DFT results

Task: estimate the rev-vdW-DF2//r2SCAN+rVV10 result for the reaction O-H* + Ru(EtCp)(NC4H4) → O-Ru(EtCp)* + pyrrole (Ru(EtCp)(NC4H4) = (ethylcyclopentadienyl)(pyrrolyl)ruthenium) at a full inhibitor layer of bis(dimethylamino)dimethylsilane (bound by SiMe2(NMe2)2 + H* → SiC4H12N* + C2H7N; 2.1 per nm²), less one molecule per cell, on amorphous SiO$_2$ film surface with an areal OH density of 4.1/nm² (surface cell area 1.45 nm²) (remark: not checked against measurements; one patch of a glass that a learned potential made; the reference layer relaxed to a lower form; the slab has a lower form).
Answer: energy change of reaction from isolated reactants to adsorbed products 0.09 eV and overall energy change of reaction from isolated reactants to isolated products 1.10 eV